{"compound": "C₈H₁₀N₂O₆", "space_group": "P1", "system": "-1.2% [100] uniaxial strain", "method": "M11", "computed Eg (direct) [eV]": 9.910}